SCAN+rVV10 run on triclinic AsGa₅In₂P₆ (space group P1), point defect V_Ga⁰ (site 1 of 5), 42-atom cell, chemical potentials of the pure elements (remark: doubtful: it includes the strain energy of another functional's geometry) finished: formation energy = 4.4 eV
vdW-DF-cx run on Ge6STe5 (space group Pm), neutral Ge vacancy (site 3 of 6), 24-atom cell, from the pure elements (remark: doubtful: it includes the strain energy of another functional's geometry) finished: formation energy = 1.2 eV
optB88-vdW run on monoclinic BiS₄ScTl₂ (space group P2/m), point defect V_Tl⁰ (site 1 of 2), 32-atom cell, chemical potentials of the pure elements (remark: doubtful: it includes the strain energy of another functional's geometry) finished: formation energy = 1.4 eV
PET-OMat-S (machine-learned potential) run on MoS₂Te₂W, point defect V_W⁰ in a sheet, 36-atom cell, chemical potentials of the pure elements finished: formation energy = 3.4 eV
PBEsol run on triclinic Ag₉SrZn₃ (space group P-1), point defect Srᵢ⁰, 26-atom cell, chemical potentials of the pure elements (remark: doubtful: the cell, or its vacuum, may be too small for this result) finished: formation energy = 1.8 eV
r2SCAN run on tetragonal Ir₅P₂Y₂ (space group P4/mmm), point defect Pᵢ⁰, 36-atom cell, chemical potentials of the pure elements finished: formation energy = 3.5 eV
PBEsol run on tetragonal Pt₂SrZn₄ (space group P4₂/mnm), point defect V_Pt⁰, 28-atom cell, chemical potentials of the pure elements finished: formation energy = 1.8 eV
MACE-MPA-0 (machine-learned potential) run on trigonal IrMgP (space group P31m), point defect V_P⁰ (next to 6 Ir and 3 Mg), 27-atom cell, chemical potentials of the pure elements finished: formation energy = 0.3 eV
r2SCAN run on hexagonal Ge₃LaTi (space group P6₃/mmc), point defect V_La⁰, 30-atom cell, chemical potentials of the pure elements finished: formation energy = 4.7 eV
PBEsol run on hexagonal Co₆NbW (space group P-6m2), point defect V_Co⁰ (site 2 of 2), 24-atom cell, chemical potentials of the pure elements finished: formation energy = 2.2 eV
optB88-vdW run on orthorhombic AuRh₂Sc₅ (space group Fmmm), point defect Auᵢ⁰, 32-atom cell, chemical potentials of the pure elements (remark: doubtful: it includes the strain energy of another functional's geometry) finished: formation energy = 0.6 eV
PET-OMAD-S (machine-learned potential) run on orthorhombic Ag₆Au₅Cu (space group Immm), point defect V_Au⁰ (site 2 of 3), 36-atom cell, chemical potentials of the pure elements finished: formation energy = 1.0 eV
HSE06 run on Mg2HfTi3O10 (space group Cm), neutral Ti vacancy (site 3 of 3), 48-atom cell, from the pure elements finished: formation energy = 14.6 eV
HSE06 run on trigonal IrMg₃Y₃Zn₂ (space group P31m), point defect Zn_Y⁰, 27-atom cell, chemical potentials of the pure elements (remark: doubtful: it includes the strain energy of another functional's geometry) finished: formation energy = 1.2 eV
r2SCAN run on monoclinic AlAsGa₅Sb₅ (space group Pm), point defect Fᵢ⁰, 24-atom cell, chemical potentials of the pure elements finished: formation energy = -2.3 eV
r2SCAN run on triclinic IrNb₄Ru₅ (space group P-1), point defect Ir_Nb⁰ (12-fold site), 30-atom cell, chemical potentials of the pure elements finished: formation energy = 0.8 eV
HSE06 run on tetragonal In₅IrZr (space group P4/mmm), point defect Zr_In⁰ (12-fold site), 28-atom cell, chemical potentials of the pure elements (remark: doubtful: it includes the strain energy of another functional's geometry) finished: formation energy = -0.5 eV
r2SCAN run on cubic GaMnRuTa (space group F-43m), point defect V_Ta⁰, 32-atom cell, chemical potentials of the pure elements (remark: doubtful) finished: formation energy = -0.5 eV
LDA run on trigonal Mo₂SSe₂Te (space group P3m1), point defect V_Mo⁰ (next to 3 S and 3 Se), 24-atom cell, chemical potentials of the pure elements (remark: doubtful: it includes the strain energy of another functional's geometry) finished: formation energy = 5.8 eV
SevenNet-0 (machine-learned potential) run on tetragonal Sc₄Se₃Si (space group I4/mmm), point defect Si_Se⁰ (site 2 of 2), 32-atom cell, chemical potentials of the pure elements finished: formation energy = 1.6 eV
PBEsol run on trigonal MgS₃Te₃Zn₅ (space group P3m1), point defect V_Zn⁰ (site 1 of 5), 36-atom cell, chemical potentials of the pure elements finished: formation energy = 2.1 eV
r²SCAN+SOC run on tetragonal Ge₂MoSi₄W₂ (space group I4mm), point defect W_Mo⁰, 36-atom cell, chemical potentials of the pure elements (remark: doubtful: it includes the strain energy of another functional's geometry) finished: formation energy = 0.6 eV
r²SCAN+SOC run on hexagonal Al₃TiZr₂ (space group P6₃/mmc), point defect V_Ti⁰, 36-atom cell, chemical potentials of the pure elements (remark: doubtful: it includes the strain energy of another functional's geometry) finished: formation energy = 1.3 eV
SevenNet-0 (machine-learned potential) run on Cr3Se8 (space group R-3), neutral Se vacancy (4-fold site), 33-atom cell, Se-rich finished: formation energy = 2.0 eV